monoclinic TiLiP2O7 in P21 was studied in HSE06 (remark: doubtful), where its computed largest gap near EF equals 3.178 eV.
The (100) surface of RbSnCl3 in P21/m (10.9 Å film) was studied in HSE06, where its average nearest-neighbour interatomic distance equals 2.660 angstrom, its slab thickness between the outermost nuclei equals 9.552 angstrom and its closest atom–atom distance equals 2.474 angstrom.